Computed values

We ran r2SCAN meta-GGA on wurtzite ZnS with Mg on 4.17% of the cation sites (stress-free, one quasi-random Zn46Mg2S48 cell, single domain) (remark: not checked against measurements) and found that its second-order elastic constant C11 is 125 GPa, its second-order elastic constant C12 is 58 GPa, its second-order elastic constant C13 is 45 GPa, its second-order elastic constant C33 is 148 GPa and its second-order elastic constant C44 is 29 GPa.
We ran r²SCAN+rVV10 on aluminum- and yttrium-doped Pca2_1 HfO₂ with the two dopants on 3.12% and 3.12% of the cation sites respectively and 1.56% of the O sites vacant for charge compensation (fully relaxed, one Hf₃₀AlYO₆₃ special quasirandom structure (SQS), single-domain, x_1 along the long axis and x_3 along P, with P referenced to fluorite) (remark: not checked against measurements) and found that its second-order elastic constant C11 is 360 GPa, its second-order elastic constant C22 is 399 GPa, its second-order elastic constant C33 is 398 GPa, its second-order elastic constant C23 is 131 GPa, its second-order elastic constant C13 is 106 GPa and its second-order elastic constant C12 is 141 GPa.
We ran DFT (PBEsol) on Sc,Mo-codoped polar orthorhombic Hf₀.₅Zr₀.₅O₂ (Pca2₁) with 12.5% Sc and 6.25% Mo on the cation sites (fully relaxed, one Hf₁₃Zr₁₃Sc₄Mo₂O₆₄ special quasirandom structure (SQS), single-domain, x_1 along the long axis and x_3 along P, with P referenced to fluorite) (remark: not checked against measurements) and found that its second-order elastic constant C11 is 313 GPa, its second-order elastic constant C22 is 350 GPa, its second-order elastic constant C33 is 355 GPa, its second-order elastic constant C23 is 114 GPa, its second-order elastic constant C13 is 89 GPa and its second-order elastic constant C12 is 116 GPa.
When polar orthorhombic (Pca21) HfO₂ with Lu on 6.25% of the cation sites and compensating vacancies on 1.56% of the O sites ((111) layer strained biaxially by 0%, random alloy modelled by a single Hf₃₀Lu₂O₆₃ SQS, no domain walls, long axis as 1 and polarization direction as 3, fluorite taken as the nonpolar reference) is calculated with r²SCAN+rVV10 (remark: not checked against measurements), the second-order elastic constant C11 is 394 GPa, the second-order elastic constant C22 is 402 GPa, the second-order elastic constant C33 is 400 GPa, the second-order elastic constant C23 is 133 GPa, the second-order elastic constant C13 is 120 GPa and the second-order elastic constant C12 is 156 GPa.